cubic PdCu (Pm-3m), under [111] uniaxial tensile stress / r2SCAN meta-GGA (remark: past the first instability in r2SCAN) / length of the most stretched Cu–Pd bond at 10% tensile strain: 2.839 Å / length of the most stretched Cu–Pd bond at 12.5% tensile strain: 2.903 Å / length of the most stretched Cu–Pd bond at 15% tensile strain: 2.968 Å / length of the most stretched Cu–Pd bond at 17.5% tensile strain: 3.032 Å / length of the most stretched Cu–Pd bond at 20% tensile strain: 3.097 Å / length of the most stretched Cu–Pd bond at 22.5% tensile strain: 3.161 Å